- pristine β-Si3N4(10-10), surface Si atom (bonded to 4 N; 0.7 Å below the surface's top heavy atom; one of 12 alike): r2SCAN on r2SCAN+rVV10 geometries net Bader charge of the silicon atom in the ground state 3.07 e, Bader charge of Si with the core hole (hole charge included) 3.04 e, range (max − min) of Si 2p3/2 shifts over like atoms in the initial-state approximation 0.24 eV